An O atom (neighbours Ga at 1.86 Å (which has 4 O), Zn at 1.95 Å (4 O), In at 2.04 Å (5 O); 2.72 Å from the defect) at interstitial H (charge -1; as H on metal; nearest metals Ga at 1.7 Å, Zn at 1.7 Å, Zn at 3.4 Å, In at 3.6 Å and Zn at 3.6 Å) in a-InGaZnO₄ at a low density of 4.75 g/cm³ was studied in r²SCAN (remark: such values missed their lab check; a learned potential made the glass; usually not the lowest form at this charge), where its ¹⁷O quadrupole coupling constant (C_Q) equals 4.87 MHz and its electric field gradient asymmetry parameter equals 0.52.